Computed values

(010) Cr5C4N surface (space group Amm2), spin-restricted by DFT-PBEsol → E_surf 3.85 J/m2
La3Lu5Pd4 (space group Pm) by DFT-r2SCAN → atomic volume 25.6 Å^3/atom